{"compound": "PbS", "space_group": "No. 62", "system": "hole carriers", "method": "r²SCAN + spin-orbit coupling", "remark": "The undoped crystal's own electrons and holes change the coefficient by 10 μV/K or more up to 10¹⁸ per cm³ at 900 K, and the second set's often at heavier doping and lower temperature too. Those values hang on the gap, and on giving electrons and holes the same relaxation time. r2SCAN usually makes a gap too narrow. HSE06 gives these bands a gap of 1.31 eV", "Seebeck coefficient at 900 K (doping 1e+18 per cm³) [μV/K]": 641, "Seebeck coefficient at 900 K (doping 1e+19 per cm³) [μV/K]": 487, "Seebeck coefficient at 900 K (doping 1e+20 per cm³) [μV/K]": 300, "Seebeck coefficient at 900 K (doping 1e+21 per cm³) [μV/K]": 154}
{"compound": "RuB2", "space_group": "No. 59", "method": "HSE06 + spin-orbit coupling", "undoped Seebeck coefficient (a, 300 K) [μV/K]": 7, "undoped Seebeck coefficient (a, 600 K) [μV/K]": 13, "undoped Seebeck coefficient (a, 900 K) [μV/K]": 16, "undoped Seebeck coefficient (b, 300 K) [μV/K]": 2, "undoped Seebeck coefficient (b, 600 K) [μV/K]": 3, "undoped Seebeck coefficient (b, 900 K) [μV/K]": 5}
{"compound": "GdVO4", "space_group": "P4/nbm", "system": "at 300 K", "method": "r2SCAN", "frequency below which heat is carried (50%) [cm-1]": 74, "frequency below which heat is carried (90%) [cm-1]": 302}
{"compound": "ordered RuSb0.5As1.5", "space_group": "No. 6", "system": "temperature: 600 K", "method": "r2SCAN", "lattice thermal conductivity within one 100 nm grain (a) [W/(m K)]": 6.6, "lattice thermal conductivity within one 100 nm grain (b) [W/(m K)]": 9.0, "lattice thermal conductivity within one 100 nm grain (c) [W/(m K)]": 6.8}
{"compound": "Ta2BiO6F", "space_group": "No. 74", "system": "n-type carriers", "method": "HSE06 + spin-orbit coupling", "Seebeck coefficient at 300 K (doping 1e+18 per cm³) [μV/K]": -460, "Seebeck coefficient at 300 K (doping 1e+19 per cm³) [μV/K]": -267, "Seebeck coefficient at 300 K (doping 1e+20 per cm³) [μV/K]": -109, "Seebeck coefficient at 300 K (doping 1e+21 per cm³) [μV/K]": -60}
{"compound": "ScBiCa2O6", "space_group": "No. 14", "system": "n-type carriers", "method": "r²SCAN + spin-orbit coupling", "highest power factor over relaxation time (with a coefficient of at least 100 microvolt per K, 300 K) [×10¹⁰ W/(m K² s)]": 7.0}
{"compound": "Sm2Be2GeO7", "space_group": "P-421m", "method": "r2SCAN", "remark": "without LO-TO splitting", "highest zone-center phonon [cm⁻¹]": 967}
{"compound": "MgCu2GeSe4", "space_group": "No. 121", "method": "r²SCAN + spin-orbit coupling", "remark": "The undoped crystal's own electrons and holes change the coefficient by 10 μV/K or more up to 10¹⁸ per cm³ at 600 K and up to 10¹⁹ at 900 K, and the second set's often at heavier doping and lower temperature too. Those values, of which some even have their sign reversed, hang on the gap, and on giving electrons and holes the same relaxation time. r2SCAN usually makes a gap too narrow. HSE06 gives these bands a gap of 1.15 eV", "undoped Seebeck coefficient (a, 300 K) [μV/K]": -513, "undoped Seebeck coefficient (a, 600 K) [μV/K]": -236, "undoped Seebeck coefficient (a, 900 K) [μV/K]": -145, "undoped Seebeck coefficient (c, 300 K) [μV/K]": -590, "undoped Seebeck coefficient (c, 600 K) [μV/K]": -276, "undoped Seebeck coefficient (c, 900 K) [μV/K]": -163}
{"compound": "Ag2Sc", "space_group": "No. 139", "method": "r2SCAN", "rms displacement at 298 K (Sc, c) [Å]": 0.083, "rms displacement at 298 K (Sc, perpendicular to c) [Å]": 0.087, "rms displacement at 298 K (Ag, c) [Å]": 0.085, "rms displacement at 298 K (Ag, perpendicular to c) [Å]": 0.104}
{"compound": "Zn3La3Ge2SbO14", "space_group": "No. 150", "method": "r2SCAN", "largest electrons' part of the Pockels coefficient [pm/V]": 0.78}
{"compound": "tarbuttite (Zn2PO5H)", "system": "hole carriers", "method": "HSE06 + spin-orbit coupling", "Seebeck coefficient at 300 K (doping 1e+18 per cm³) [μV/K]": 724, "Seebeck coefficient at 300 K (doping 1e+19 per cm³) [μV/K]": 526, "Seebeck coefficient at 300 K (doping 1e+20 per cm³) [μV/K]": 329, "Seebeck coefficient at 300 K (doping 1e+21 per cm³) [μV/K]": 143}
{"compound": "PtGeSeS2", "space_group": "No. 12", "method": "r²SCAN+rVV10", "mean on site force constant (Pt) [N/m]": 238, "mean on site force constant (Ge) [N/m]": 239, "mean on site force constant (Se) [N/m]": 182, "mean on site force constant (S) [N/m]": 167}
{"compound": "CoSO4", "space_group": "No. 62", "method": "r²SCAN+U and HSE06", "static dielectric constant": 7.5}
{"compound": "SrRb2P2O7", "space_group": "No. 15", "system": "n-type carriers", "method": "HSE06 + spin-orbit coupling", "Seebeck coefficient at 300 K (doping 1e+18 per cm³) [μV/K]": -398, "Seebeck coefficient at 300 K (doping 1e+19 per cm³) [μV/K]": -208, "Seebeck coefficient at 300 K (doping 1e+20 per cm³) [μV/K]": -68}
{"compound": "wurtzite-derived ZnSiN2", "method": "HSE06", "electronic permittivity": 4.61, "refractive index": 2.15, "birefringence": 0.036, "reflectance below the gap": 0.133, "electronic polarisability [Å³ per formula unit]": 5.36, "experiment": "ZnSiN2 (Pna21): refractive index = 2.205 (film, at 676.4 nm, along c, TE max guided mode, assumed to be n_z)"}
{"compound": "In3SnO6", "space_group": "R-3", "system": "at 300 K", "method": "r2SCAN", "cubic forces at classical thermal displacements percent of harmonic": 20, "four phonon percent of heat carrying phonons scattering": 5, "tunnelling percent of conductivity": 10}
{"compound": "Ti7Ba2O16", "space_group": "No. 148", "method": "r2SCAN", "energy above hull [meV/atom]": 146, "cohesive energy [eV/atom]": 6.53, "density [g/cm³]": 5.16}
{"compound": "ordered In0.5Al0.5P", "space_group": "No. 122", "method": "r2SCAN", "mean linear thermal expansion (1000 K) [ppm/K]": 5.4, "mean linear thermal expansion (1300 K) [ppm/K]": 5.5}
{"compound": "Be2MgSe3", "space_group": "No. 9", "method": "r2SCAN", "rms displacement along one axis (Be, 0 K) [pm]": 7.0, "rms displacement along one axis (Be, 300 K) [pm]": 10.0, "rms displacement along one axis (Mg, 0 K) [pm]": 5.8, "rms displacement along one axis (Mg, 300 K) [pm]": 10.4, "rms displacement along one axis (Se, 0 K) [pm]": 4.1, "rms displacement along one axis (Se, 300 K) [pm]": 8.7}
{"compound": "In2BaAs2", "space_group": "No. 10", "system": "n-type carriers", "method": "r²SCAN + spin-orbit coupling", "remark": "The undoped crystal's own electrons and holes change the coefficient by 10 μV/K or more up to 10¹⁸ per cm³ at 900 K, and the second set's often at heavier doping and lower temperature too. Those values hang on the gap, and on giving electrons and holes the same relaxation time. r2SCAN usually makes a gap too narrow. HSE06 gives these bands a gap of 0.67 eV", "highest power factor over relaxation time (300 K) [×10¹⁰ W/(m K² s)]": 3.7, "highest power factor over relaxation time (600 K) [×10¹⁰ W/(m K² s)]": 15, "highest power factor over relaxation time (900 K) [×10¹⁰ W/(m K² s)]": 31}
{"compound": "orthorhombic Ga2Se3", "space_group": "No. 44", "method": "r²SCAN+rVV10", "remark": "without LO-TO splitting", "highest zone-center phonon [cm⁻¹]": 283}
{"compound": "NbCu2KS4", "space_group": "No. 40", "method": "r2SCAN", "remark": "signs depend on the cell's orientation", "piezoelectric stress coefficient (e15) [C/m²]": 0.35, "piezoelectric stress coefficient (e24) [C/m²]": 0.04, "piezoelectric stress coefficient (e31) [C/m²]": 0.07, "piezoelectric stress coefficient (e32) [C/m²]": -0.01, "piezoelectric stress coefficient (e33) [C/m²]": 0.11}
{"compound": "InBaGeF", "space_group": "No. 129", "method": "r²SCAN+rVV10", "rms displacement at 298 K (Ba, c) [Å]": 0.127, "rms displacement at 298 K (Ba, perpendicular to c) [Å]": 0.110, "rms displacement at 298 K (In, c) [Å]": 0.142, "rms displacement at 298 K (In, perpendicular to c) [Å]": 0.098, "rms displacement at 298 K (Ge, c) [Å]": 0.123, "rms displacement at 298 K (Ge, perpendicular to c) [Å]": 0.122}
{"compound": "NiLaO3", "space_group": "No. 167", "method": "r²SCAN+U", "remark": "may be too low, without LO-TO splitting", "highest phonon frequency [cm-1]": 587}
{"compound": "h-BN", "space_group": "P63/mmc", "method": "r²SCAN+rVV10 and r²SCAN", "electron Frohlich coupling": 0.417, "electron polaron binding [meV]": 75, "electron polaron mass [m_e]": 0.62, "mean longitudinal polar phonon [meV]": 180}
{"compound": "MoOF3", "space_group": "No. 8", "method": "r²SCAN+U+rVV10 and HSE06", "strongest infrared line [cm-1]": 499, "strongest infrared line's intensity [km/mol]": 564, "total infrared intensity [km/mol]": 3288, "highest polar longitudinal frequency [cm-1]": 960}
{"compound": "SrBON", "space_group": "P21/c", "system": "at 300 K", "method": "r2SCAN", "lattice thermal conductivity (a) [W/(m K)]": 2.3, "lattice thermal conductivity (b) [W/(m K)]": 2.9, "lattice thermal conductivity (c) [W/(m K)]": 1.8}
{"compound": "MnSr2SbO6", "space_group": "No. 87", "system": "temperature: 300 K", "method": "r²SCAN+U", "frequency below which heat is carried (50%) [cm-1]": 67, "frequency below which heat is carried (90%) [cm-1]": 282}
{"compound": "Au2AgF12", "space_group": "No. 2", "method": "r²SCAN+rVV10", "volume [Å³ per atom]": 13.5}
{"compound": "Na5PaS5", "space_group": "C2/m", "method": "r2SCAN", "rms displacement at 298 K (Na, a) [Å]": 0.138, "rms displacement at 298 K (Na, b) [Å]": 0.143, "rms displacement at 298 K (Na, c) [Å]": 0.140, "rms displacement at 298 K (Pa, a) [Å]": 0.086, "rms displacement at 298 K (Pa, b) [Å]": 0.081, "rms displacement at 298 K (Pa, c) [Å]": 0.086}
{"compound": "Fe2Fr3Cl9", "space_group": "No. 194", "system": "temperature: 300 K", "method": "r²SCAN+U+rVV10", "median free path (heat carriers) [nm]": 29, "median speed (heat carriers) [km/s]": 1.3, "median lifetime (heat carriers) [ps]": 21}
{"compound": "Mn6ZrGe6", "space_group": "No. 191", "method": "r2SCAN", "vibrational free energy (50 K) [meV/atom]": 37, "vibrational free energy (100 K) [meV/atom]": 35, "vibrational free energy (200 K) [meV/atom]": 20, "vibrational free energy (298 K) [meV/atom]": -5, "vibrational free energy (600 K) [meV/atom]": -123, "vibrational free energy (1000 K) [meV/atom]": -338}